Calculated properties

1. hydroxyl-terminated hexagonal La2O3(0001) with a surface OH density of 10.0 nm⁻², C atom (in C9H24N3Zr; bonded to 3 H and N; one of 3 alike) of the adsorbed product of the step O-H* + Zr(NEtMe)4 → O-Zr(NEtMe)3* + HNEtMe, adsorption density 0.83 nm⁻²: r²SCAN ΔSCF on r²SCAN+rVV10 geometries (remark: not checked against measurements; one of several forms of this termination; the surface is metastable, as it has a lower form; the product may have lower forms; a little less sure, as it converged slowly) ΔBE C 1s vs. isolated Zr(NEtMe)4 molecule (C bonded to 3 H and N, 4-atom average) -1.47 eV, final-state (screening) part of the C 1s shift (relative to C bonded to 3 H and N in gaseous Zr(NEtMe)4, a mean over 4 such atoms) -0.80 eV
2. hydroxylated α-cristobalite SiO2(101) (single silanols, 4.9 OH/nm²), C atom (in C7H9O3Ru; bonded to 2 H and 2 C) of the adsorbed product of the step O-Ru(EtCp)* + O3 → O-Ru(EtCpO3)* (earlier: Ru(EtCp)(dmpd) binds at O-H and loses dmpd as Hdmpd; dmpd = 2,4-dimethylpentadienyl), adsorption density 0.61 nm⁻²: PBEsol ΔSCF on r²SCAN+rVV10 geometries (remark: not checked against measurements; the product may have lower forms) core-level C 1s binding-energy shift (relative to C bonded to 2 H and 2 C in gaseous Ru(EtCp)(dmpd)) -0.20 eV
3. 0.5 ML O(3-fold hollow)/Mo(110)-(2×1), C atom (in C8H21N2Si; bonded to N and 3 C; one of 2 alike) of reacted SiH2(NHtBu)2 (split into C8H21N2Si (on O) and H (on Mo)), adsorption density 0.55 nm⁻²: PBEsol ΔSCF on r²SCAN+rVV10 geometries (remark: not checked against measurements; other products may be lower) core-level C 1s binding-energy shift (relative to C bonded to N and 3 C in gaseous SiH2(NHtBu)2, after adding the adsorbate-free surface's work function) 0.04 eV
4. bare β-Ga2O3(010), C atom (in C6H16NSi; bonded to H, N and 2 C; C-N 1.52 Å, C-C 1.53 Å) of reacted SiH3(NiPr2) (split into C6H16NSi (on Ga and O) and H (on Ga)), coverage 0.73 per nm²: PBEsol ΔSCF on r²SCAN+rVV10 geometries (remark: not checked against measurements; the surface is metastable, as it has a lower form; other products may be lower) core-level C 1s binding-energy shift (relative to C bonded to H, N and 2 C in gaseous SiH3(NiPr2)) 0.31 eV
5. β-Si3N4 (0001) facet functionalized with OH at 6.0/nm² and NH at 6.0/nm², C atom (in C2H5Zn; bonded to 3 H and C) of the adsorbed product of the step O-H* + ZnEt2 → O-ZnEt* + C2H6, adsorption density 0.67 nm⁻²: r²SCAN ΔSCF on r²SCAN+rVV10 geometries (remark: not checked against measurements; the surface is metastable, as it has a lower form; the product may have lower forms) ΔEB(C 1s) versus C bonded to 3 H and C in ZnEt2 vapour -0.33 eV, initial-state part of the C 1s shift (relative to C bonded to 3 H and C in gaseous ZnEt2) 0.50 eV, ΔEFS(C 1s) relative to C bonded to 3 H and C in gaseous ZnEt2 -0.83 eV
6. Ir(111)-(2×2) with 0.25 ML of O in fcc sites, C atom (bonded to H, C and 2 Co, and to Ir of the surface) of intact adsorbed dicobalt hexacarbonyl tert-butylacetylene, adsorption density 0.98 nm⁻²: RPBE ΔSCF on r²SCAN+rVV10 geometries (remark: not checked against measurements; at best metastable, as a reacted form is lower) core-level C 1s binding-energy shift (relative to C bonded to H, C and 2 Co in gaseous CCTBA, after adding the adsorbate-free surface's work function) -0.29 eV
7. uncovered (0001) face of ruthenium, C atom (bonded to 3 H and C) of intact adsorbed HNEtMe, adsorption density 0.99 nm⁻²: RPBE ΔSCF on r²SCAN+rVV10 geometries (remark: not checked against measurements) core-level C 1s binding-energy shift (relative to C bonded to 3 H and C in gaseous HNEtMe, after adding the adsorbate-free surface's work function) -1.01 eV
8. hydroxylated (0001) surface of α-Al2O3 with a bridging OH density of 15.3 nm⁻², C atom (in a molecule with no bond to the surface; bonded to 3 H and N; one of 4 alike) of intact adsorbed W(NtBu)2(NMe2)2, adsorption density 0.73 nm⁻²: r²SCAN ΔSCF on r²SCAN+rVV10 geometries (remark: not checked against measurements) C 1s core-level shift relative to C bonded to 3 H and N in gas-phase W(NtBu)2(NMe2)2 -0.89 eV, initial-state part of the C 1s shift (relative to C bonded to 3 H and N in gaseous W(NtBu)2(NMe2)2) -0.09 eV, final-state (screening) part of the C 1s shift (relative to C bonded to 3 H and N in gaseous W(NtBu)2(NMe2)2) -0.80 eV
9. clean C54-TiSi2(001) slab, C atom (bonded to O and Mo, and to 2 Si and Ti of the surface; one of 2 alike) of intact adsorbed Mo(CO)6, adsorption density 0.64 nm⁻²: r²SCAN ΔSCF on r²SCAN+rVV10 geometries (remark: not checked against measurements; the thin slab distorts; the surface is metastable, as it has a lower form; at best metastable, as a reacted form is lower) C 1s core-level shift (work function of the adsorbate-free surface added) with respect to C bound to O and Mo in gaseous molybdenum hexacarbonyl -5.48 eV, initial-state part of the C 1s shift (relative to C bonded to O and Mo in gaseous hexacarbonylmolybdenum, after adding the adsorbate-free surface's work function) -2.06 eV, final-state (screening) part of the C 1s shift (relative to C bonded to O and Mo in gaseous hexacarbonylmolybdenum, after adding the adsorbate-free surface's work function) -3.42 eV
10. Si(100)-2×1 surface saturated with H–Si–Si–OH dimers, all oriented the same way within a row, C atom (in C5H8O2; bonded to 3 H and C; one of 2 alike) of reacted acetylacetone (enol) (inserted into a surface Si-Si bond), adsorption density 0.85 nm⁻²: PBEsol ΔSCF on r²SCAN+rVV10 geometries (remark: not checked against measurements; the surface is metastable, as it has a lower form; other products may be lower) core-level C 1s binding-energy shift relative to C bonded to 3 H and C in gaseous Hacac, a mean over 2 such atoms -2.03 eV
11. pristine TiN(100), C atom (bonded to 3 H and Si; one of 2 alike) of intact adsorbed SiMe2Cl2, adsorption density 0.86 nm⁻²: RPBE ΔSCF on r²SCAN+rVV10 geometries (remark: not checked against measurements; partly dissociated, with a bond stretched by over 18%; at best metastable, as a reacted form is lower) core-level C 1s binding-energy shift (relative to C bonded to 3 H and Si in gaseous SiMe2Cl2, after adding the adsorbate-free surface's work function) -2.84 eV
12. 4H-carborundum (P63mc, No. 186), Si-on-C antisite defect neighboring a vanadium-for-Si substitution, 4H polytype, charge +1, on the C site with 4 Si at 1.89 Å and the Si site with 4 C at 1.88 to 1.89 Å, atom: C with 3 Si at 1.88 to 1.91 Å and 1 V at 1.91 Å, 1.9 Å from the defect: HSE06 ΔSCF on r²SCAN geometries (remark: such values missed their lab check) C 1s core-level shift relative to the same site in the perfect crystal 0.35 eV, C 1s core-level binding energy shift relative to the average over C sites in the perfect crystal 0.33 eV